{"formula": "4-atom Nb cluster on the bare, p(2×2)-reconstructed Si(100) surface with buckled dimers", "case": "most stable structure located, not reacted with the substrate", "xc": "HSE06+D3(BJ)//r²SCAN+rVV10", "remark": "the same calculation in r2SCAN+rVV10 missed its lab check; an atom lies within the surface; the intact adatom is only metastable; the flat form isn't level", "E_b/n relative to isolated adatoms (positive = attractive) [eV]": 0.74}
{"formula": "a 3-atom Mn cluster on TiN(111), with a full layer of O in the places of the next N", "case": "lowest form found, unreacted with the surface", "xc": "RPBE", "remark": "the same calculation in r2SCAN+rVV10 missed its lab check; an idealized termination", "E_b/n relative to isolated adatoms (positive = attractive) [eV]": -0.11, "dissociation energy for loss of one atom as an isolated adatom [eV]": 0.04, "average energy per atom needed to remove all atoms of the cluster from the surface to vacuum as free atoms [eV]": 1.97}
{"formula": "4-atom rhenium cluster supported on the bare (10-10) surface of wurtzite ZnO", "case": "most stable structure located, not reacted with the substrate", "xc": "rev-vdW-DF2", "remark": "the same calculation in r2SCAN+rVV10 missed its lab check; rests on an intact structure that is metastable against reacting with the surface; a cluster reacted with the surface in this method", "E_b/n relative to isolated adatoms (positive = attractive) [eV]": 3.26, "dissociation energy for loss of one atom as an isolated adatom [eV]": 4.99, "energy per metal atom referenced to the bulk phase of the metal [eV]": 2.93, "average energy per atom needed to remove all atoms of the cluster from the surface to vacuum as free atoms [eV]": 5.15, "splitting energy into 2-atom + 2-atom adsorbed clusters [eV]": 3.95}
{"formula": "5-atom molybdenum nucleus on the clean IrO2(110) surface", "case": "most stable structure located, not reacted with the substrate", "xc": "r²SCAN+rVV10", "remark": "this method missed its lab check; may include a change of the surface itself; rests on an intact structure that is metastable against reacting with the surface; the thin slab distorts", "E_b/n relative to isolated adatoms (positive = attractive) [eV]": 0.25, "dissociation energy for loss of one atom as an isolated adatom [eV]": -0.06}